Simulation summary

hexagonal Sc3CoGa3Si2 [P-62m] was studied in r2SCAN, where its mean Bader basin volume (Sc) equals 11.2 Å³, its mean Bader basin volume (Co) equals 16.0 Å³, its mean Bader basin volume (Ga) equals 16.6 Å³ and its mean Bader basin volume (Si) equals 23.1 Å³. Within r2SCAN, Sc3RuPt2Ge3 [Amm2] is found to have a mean Bader basin volume (Sc) of 10.7 Å³, a mean Bader basin volume (Ru) of 19.5 Å³, a mean Bader basin volume (Pt) of 22.4 Å³ and a mean Bader basin volume (Ge) of 18.1 Å³. tetragonal Ti2VGa [P4/mmm] was studied in r2SCAN, where its mean Bader basin volume (Ti) equals 12.3 Å³, its mean Bader basin volume (V) equals 17.4 Å³ and its mean Bader basin volume (Ga) equals 20.4 Å³. Within r2SCAN, orthorhombic Mg6Cu2In [Immm] is found to have a mean Bader basin volume (Mg) of 8.8 Å³, a mean Bader basin volume (Cu) of 37.3 Å³ and a mean Bader basin volume (In) of 50.2 Å³.